DFT results

r²SCAN+rVV10 run on Bi2GeS4 [Pnma], (100) slab, top layer S, then Ge finished: direction-averaged surface stress (tensile positive) = 0.2 N/m